Calculated properties

crystal	space group	case	method	remark	result
freestanding HfO2 thin film with (111) surfaces and 5 cation layers derived from the cubic P-43m structure	-	at -3% biaxial strain, bare, held to its symmetry	LDA on r2SCAN+rVV10 geometries	not checked against measurements	E_rel of the parent bulk at equal strain (ref. unstrained bulk m-phase, P21/c) 154.0 meV per cation
tetragonal (P42/nmc) ZrO2 with Ce on 6.25% of the cation sites	-	clamped to the polar phase's (001) plane at +1% biaxial strain, in its own lowest orientation, one quasi-random Zr30Ce2O64 cell	HSE06 on r2SCAN+rVV10 geometries	not checked against measurements	offset of the highest occupied level from that of the polar Pca2_1 film, aligned at the anions -0.19 eV; anion-aligned conduction band edge, with the polar Pca21 film's conduction band edge as zero 0.07 eV
thermal ALD of Al3Sc on Al/Sc-terminated Al3Sc(111) from Sc(N(CH3)2)3, then AlH(CH3)2	-	doses: 10 Pa for 2 s then 100 Pa for 10 s, with 5 s purges	a mean-field microkinetic model on r2SCAN+rVV10//rev-vdW-DF2 (worse than guessing on published processes)	this model missed its lab check; growth from the precursor alone may be false; the model has no sink for the precursor's carbon, so any that stays limits growth; saturation is unsure, as dense layers rebuild the surface; the cycles deposit an excess of the co-reactant's metal, with solid AlN favoured; the co-reactant alone keeps depositing its own metal	net growth per cycle (GPC) of Al at 200 °C 20 atoms/nm²; net growth per cycle (GPC) of Sc at 200 °C 0.00 atoms/nm²
cyclic CH2CH2CH2CH2CH2CH2 adsorbed on the Mo(111) surface	-	-	rev-vdW-DF2	this method missed its lab check	adsorption energy ΔE_ads (exothermic negative) -0.60 eV; E_f (vs. CH4(g), H2(g)) 3.21 eV
gaseous MoCl2Br3	-	name: tribromodichloromolybdenum	ωB97X-D3(BJ)	-	Mo partial atomic charge (Hirshfeld) 0.57 e; minimum Hirshfeld charge on a single Cl atom -0.17 e; most positive Cl net atomic charge by Hirshfeld partitioning -0.03 e; minimum Hirshfeld charge on a single Br atom -0.14 e; most positive Br net atomic charge by Hirshfeld partitioning -0.12 e; Mo Hirshfeld spin population 0.83
gas-phase reaction HfCpCl3 + cyclo[OSiH2OSiH2OSiH2OSiH2] → Hf(OSiH2OSiH2OSiH2OSiH2Cl)CpCl2	-	second reactant: a molecular model of a siloxane ring of four Si; surface modeled: silica	r2SCAN-D4//ωB97X-D3(BJ)	not checked against measurements	ΔH_rxn at 298 K 4.6 kJ mol⁻¹
ZnInGaO4	#160	Pt at the Zn position, ordered model, charge +2, 2 unpaired electrons, no free-carrier scattering, 1e20 defects/cm³, averaged over directions	PBEsol (partly with r2SCAN force constants) + T-matrix and Boltzmann transport	the same calculation in r2SCAN missed its lab check on dopants that give free carriers; leaves out scattering by the defect's spin or reorientation; the real, disordered material conducts heat much less well	κ_lat at 300 K with the defects modeled as pure mass disorder 17.8 W m⁻¹ K⁻¹
Pt(111)/w-Al0.67Sc0.33N(0001)/Pt(111) capacitor in short circuit	-	8 cation planes thick, ordered alloy with zigzag chains of the rarer cation, at -2% biaxial strain, fcc Pt strained to fit the film, abrupt single-domain model	LDA on r2SCAN+rVV10 geometries	the same calculation in HSE06 missed its lab check	electron SBH at the interface on the tail side of the polarization vector 1.73 eV; conduction-band offset from the electrode Fermi level (P toward the interface) 2.09 eV; hole barrier Φ_h at the interface with negative bound polarization charge 1.32 eV; hole SBH at the interface on the head side of the polarization vector 0.95 eV
TiO2 in the rutile structure with Zr occupying 1 of the Ti sites in 8 formula units	-	(101) film clamped to the lattice of RuO2, space group P-1, the ideal rutile cell's axes, single domain at 0 K and fixed strain	DFT-PBEsol	the same calculation in r2SCAN+rVV10 missed its lab check; a very soft mode makes the permittivity uncertain normal to the film; functionals disagree on whether it's polar; for one orientation of the dopants; undoped rutile TiO2 comes out much too soft	orientationally averaged static dielectric constant 268; through-thickness static relative permittivity 510; static dielectric tensor component ε_aa 251; b-axis static dielectric constant 148; static k value in the c direction 404
monoclinic (P21/c) Hf0.5Zr0.5O2 with Sc on 6.25% of the cation sites and compensating vacancies on 1.56% of the O sites	-	clamped to the polar phase's (001) plane at +1% biaxial strain, in its own lowest orientation, one quasi-random Hf15Zr15Sc2O63 cell	DFT-r2SCAN	not checked against measurements	direction-averaged clamped-strain static permittivity 19.3; clamped out-of-plane static dielectric constant with the long axis normal to the film and the 2-fold axis in-plane 16.3; tr(ε_∞)/3 4.68; lowest principal static κ at fixed strain 16.0; intermediate principal value of the clamped static dielectric tensor 20.9; largest principal static dielectric constant at fixed strain 21.0
3-hexyne adsorbed on α-cristobalite SiO2(101) with 4.9 single silanols per nm²	-	coverage 0.61 per nm², intact	ωB97M-V//r2SCAN+rVV10	the same calculation in r2SCAN+rVV10 missed its lab check	adsorbate binding energy E_b (more negative = stronger binding) -0.72 eV
amorphous Si3N4 with 4.3 NH2 and 4.3 NH per nm²	-	Hf atom (in C6H18HfN3; bonded to 3 N, and to 2 N of the surface) of the adsorbed product of the step N-H* + Hf(NMe2)4 → N-Hf(NMe2)3* + HNMe2, coverage 0.86 per nm²	r2SCAN+rVV10	one small patch, and a learned potential made the glass; the surface is metastable, as it has a lower form; the product may have lower forms	smallest bond length d(Hf–N) 2.02 Å; longest Hf–N bond 2.22 Å; d_min(Hf_ads–N_surf) 2.09 Å; longest adsorbate–surface Hf–N bond 2.33 Å; height along the surface normal, measured from the adsorbate-free slab's topmost heavy atom 0.1 Å